Compound & Case & Method & Wiberg bond order of the Bi–Cl bond & Minimum bismuth–water Wiberg bond index & Maximum Bi–OH₂ Wiberg bond index \\
\hline
BiCl(H$_{2}$O)$_{7}$²⁺ (aq) & eight-coordinate dodecahedral, singlet spin state & ωB97M-V/SMD//B3LYP-D4 with no outer waters & 0.60 & 0.15 & 0.24 \\